Calculations on Fe6AlSn [No. 123] with r²SCAN yield an average Bader charge of Fe of -0.23 e, an average Bader charge of Al of 1.45 e and an average Bader charge of Sn of -0.08 e.